Simulation summary

monoclinic Mg₂AlGe₂P₅ (P2₁, no. 4)
functional: r2SCAN meta-GGA
E_form: -0.5 eV atom⁻¹

TaMo2Te5I (Pmmn), orbitals: I Mo Ta Te
functional: the single-layer tool (HSE06, on r2SCAN+rVV10's structure)
band gap Eg of an isolated single layer at the HSE06 level: 1.42 eV

orthorhombic CaZn₂WN₄ (Pbca, no. 61)
functional: r2SCAN meta-GGA
net magnetization: 0.0 Bohr magnetons per atom

hexagonal Zr₃C₂Sb (P6₃/mmc, no. 194)
functional: r2SCAN meta-GGA
bulk modulus K: 163 GPa